Calculated properties

Compound, Space group, System, Method, Remark, Result
Si vacancy near the interface of a Hf0.5Zr0.5O2/SiO2 stack on Si(001), -, "Si side of interface 1 (upper Si(001) face adjoining SiO2), depth 1.7 Å, site with 4 Si neighbors", TASK, one site in one model; one charge is only metastable; includes a wider rearrangement of the stack; the same calculation in HSE06 missed its lab check, "ε(0/-1) − E_VBM, Si 1.74 eV"
gas-phase ligand-exchange reaction TaBr5 + BCl3 → TaBr4Cl + BBrCl2, -, -, ωB97M-V//ωB97X-D3(BJ), not checked against measurements, enthalpy of the singlet transition state for step 2 of 2 relative to the separated reactants at 298 K 7.2 kJ/mol
MoN, "Pnma, #62", "migration of the germanium interstitial, b < c < a", PBEsol on r²SCAN geometries, "not checked against measurements; the perfect host can distort, which makes this less sure", "Em along [010] 3.20 eV; migration barrier within the (100) plane 3.25 eV; upper bound on the 3D migration barrier 3.96 eV; highest saddle-point energy along the Ge diffusion path relative to bulk Ge 10.07 eV; true interstitial energy above the ground-state configuration on a host lattice site 2.33 eV; activation energy for migration as a true interstitial, with no stop on a host atom's site 2.96 eV"
α-cristobalite SiO2(101) with 4.9 single silanols per nm², -, "C atom (in C12H29O4Zr; bonded to H, O and 2 C; C-O 1.46 Å, C-C 1.51 Å) of reacted Zr(OiPr)4 (turned into C12H29O4Zr (with H from the slab, on O)), coverage 0.61 per nm²", PBEsol ΔSCF on r²SCAN+rVV10 geometries, not checked against measurements; other products may be lower, "core-level C 1s binding-energy shift (relative to C bonded to H, O and 2 C in gaseous Zr(OiPr)4) 0.20 eV"
Co, P63/mmc, "in biaxial tension in (10-10), equal strains in the plane, free along its normal", GGA-PBEsol, past the first instability in PBEsol, "in-plane normal stress in the [-12-10] direction at the highest stress (tensile positive, compressive negative) 16.9 GPa; in-plane normal stress perpendicular to [-12-10] at maximum stress (tension positive) 33.5 GPa; smallest cobalt–cobalt separation at maximum stress between atoms that were neighbours at zero strain 2.37 angstrom; length of the longest original Co–Co bond at the stress maximum 2.75 angstrom"
CuAl2, "I4/mcm, #140", "freestanding 0.8 nm thick membrane with (100) surface orientation, made, 8-layer slab, Al-terminated on both sides, outermost Al–Al interlayer spacing 1.09 Å before relaxation, ordered Cl adlayer on the top surface at 3.5 atoms/nm²", r2SCAN meta-GGA, -, DOS at EF per conductor atom 0.332 states/(eV atom)
gaseous Ru(CO)3(NMe3), -, name: tricarbonyl(trimethylamine)ruthenium, G0W0@ωB97X-D3(BJ)//ωB97X-D3(BJ), not checked against measurements, "EB of occupied level 1 (numbered from the HOMO, degenerate levels grouped) 7.4 eV; EB of occupied level 2 (numbered from the HOMO, degenerate levels grouped) 8.2 eV; EB of occupied level 3 (numbered from the HOMO, degenerate levels grouped) 9.1 eV; EB of occupied level 4 (numbered from the HOMO, degenerate levels grouped) 11.1 eV; EB of occupied level 5 (numbered from the HOMO, degenerate levels grouped) 13.8 eV; EB of occupied level 6 (numbered from the HOMO, degenerate levels grouped) 13.9 eV"
WO3 (amorphous), -, "reaction W-O + H2O → W-OH + H-O of one molecule with one W-O bond, one scissile bond of 1.76 Å selected for a low-lying transition state, with 5 O around the target W and 2 W around the leaving O, whose other bond is at 126° to it", r²SCAN+rVV10, "not checked against measurements; a learned potential made the glass; other bonds change too; its cells are open ones, with large voids; the search is unsure in glasses with a metal", ΔE(free molecule + empty glass → pre-reaction complex) -0.79 eV